First-principles data

With r2SCAN+rVV10, we obtain for anatase TiO2 with 1 In for Ti and 1 Cl for O in 16 formula units (lowest arrangement found, stress-free, space group Pm, the ideal anatase cell's axes a ≤ b) (remark: not checked against measurements) an a-axis lattice constant of 3.767 Å, a unit-cell dimension b of 3.863 Å, a c-axis length of 9.639 Å, a volume per f.u. of 35.06 Å3 and a maximum deviation from 90° of the angles between lattice vectors of 0.1 degrees.

With r2SCAN+rVV10, we obtain for an anatase-type TiO2–SnO2 superlattice with (100) stacking (2 and 1 cation planes in turn, stress-free, space group Imma, the ideal anatase cell's axes) (remark: not checked against measurements) an a-axis lattice constant of 3.813 Å, a unit-cell dimension b of 3.873 Å, a c-axis length of 9.828 Å and a volume per f.u. of 36.29 Å3.

With r2SCAN, we obtain for strontium and hafnium co-doped zinc blende AlN, 4.17 at.% Sr and 4.17 at.% Hf on the cation sublattice (cell and ions relaxed to zero stress, single Al44Sr2Hf2N48 SQS cell) (remark: not checked against measurements) an a-axis lattice constant of 4.441 Å.

Calculations on polar orthorhombic (Pca21) HfO2 with Y on 6.25% of the cation sites and Mo on 3.12% of the cation sites (stress-free, one quasi-random Hf29Y2MoO64 cell) with r2SCAN (remark: not checked against measurements) yield an a-axis lattice constant of 5.263 Å, a cell length b of 5.047 Å and a unit-cell parameter c of 5.075 Å.

Calculations on zinc and titanium co-doped zinc blende Al0.67Sc0.33N, 2.08 at.% Zn and 2.08 at.% Ti on the cation sublattice (cell and ions relaxed to zero stress, single Al30Sc16TiZnN48 SQS cell) with PBEsol (remark: not checked against measurements) yield an a-axis lattice constant of 4.540 Å.

Calculations on layered hexagonal (held flat) GaN with Zn on 4.17% of the cation sites and Ge on 4.17% of the cation sites (stress-free, one quasi-random Ga44Zn2Ge2N48 cell) with PBEsol (remark: not checked against measurements) yield an a-axis lattice constant of 3.306 Å and a unit-cell parameter c of 4.729 Å.

With PBEsol, we obtain for layered hexagonal (held flat) AlN with Sr on 12.5% of the cation sites and Sn on 12.5% of the cation sites (stress-free, one quasi-random Al36Sr6Sn6N48 cell) (remark: not checked against measurements) an a-axis lattice constant of 3.512 Å and a unit-cell parameter c of 4.312 Å.

Calculations on wurtzite ZnS doped with 16.7% Cd on the cation sites (cell and ions relaxed to zero stress, single Zn40Cd8S48 SQS cell) with HSE06 (remark: not checked against measurements) yield an a-axis lattice constant of 3.889 Å and a unit-cell parameter c of 6.358 Å.

With LDA, we obtain for layered hexagonal phase of GaN with an indium cation fraction of 8.33%, constrained to stay flat (ε_xx = ε_yy = +2% referred to the wurtzite phase's (0001) plane, one SQS realization, Ga44In4N48) (remark: not checked against measurements) an a-axis lattice constant of 3.245 Å and a unit-cell parameter c of 4.872 Å.

With r2SCAN+rVV10, we obtain for zinc blende AlN with Sr on 8.33% of the cation sites and Ti on 8.33% of the cation sites (stress-free, one quasi-random Al40Sr4Ti4N48 cell) (remark: not checked against measurements) an a-axis lattice constant of 4.473 Å.

With r2SCAN, we obtain for rock salt AlN with Mg on 6.25% of the cation sites and Mo on 2.08% of the cation sites (stress-free, one quasi-random Al44Mg3MoN48 cell) (remark: not checked against measurements) an a-axis lattice constant of 4.064 Å.

With r2SCAN+rVV10, we obtain for the (010) 180° domain wall in orthorhombic Pca21 Hf0.857Y0.071Nb0.071O2 (Pbca-type wall with reversal of the tetragonal pattern, polar layer facing polar layer, one random supercell of 168 sites) a single-domain lattice constant a of 5.241 Å, a lattice constant b (of a single domain) of 5.033 Å and a monodomain lattice parameter c of 5.057 Å.

Calculations on TiO2 (anatase, 16 f.u.) with Ti partially replaced by 1 Pb and 2 Ta (most stable configuration found, fully relaxed cell, P1 symmetry, ideal anatase axes with a ≤ b) with PBEsol (remark: not checked against measurements) yield an a-axis lattice constant of 3.788 Å, a unit-cell dimension b of 3.798 Å, a c-axis length of 10.153 Å, a volume per f.u. of 36.51 Å3 and a maximum deviation from 90° of the angles between lattice vectors of 0.3 degrees.

Calculations on the Ruddlesden–Popper (RP) compound Sr4Hf3O10 (+2% biaxially strained (001) film, P21/c structure, axes as in the high-symmetry RP parent cell, a ≤ b) with LDA (remark: not checked against measurements; the Ruddlesden-Popper cell can't hold tilts that may lower it) yield an a-axis lattice constant of 4.125 Å, a unit-cell dimension b of 4.125 Å, a c-axis length of 28.209 Å, a volume per f.u. of 239.94 Å3, an average bond angle at anions shared by neighboring octahedra of 158.4 degrees and a maximum deviation from 90° of the angles between lattice vectors of 0.3 degrees.

With r2SCAN, we obtain for the zinc-blende phase of ZnO in which sodium substitution for 8.33% of the cations is compensated by vacancies on 4.17% of the oxygen sublattice (cell and ions relaxed to zero stress, single Zn44Na4O46 SQS cell) (remark: not checked against measurements) an a-axis lattice constant of 4.584 Å.

Calculations on Al-substituted perovskite SrZrO3 (1 Al_Zr + 1 H_i per 8 f.u.) (zero-stress geometry in P1, lowest-energy atomic arrangement found, axes chosen so that a_pc ≤ b_pc ≤ c_pc) with PBEsol (remark: not checked against measurements) yield an a-axis lattice constant of 4.023 Å, a unit-cell dimension b of 4.062 Å, a c-axis length of 4.091 Å, a volume per f.u. of 66.85 Å3, an average bond angle at anions shared by neighboring octahedra of 158.9 degrees and a maximum deviation from 90° of the angles between lattice vectors of 0.1 degrees.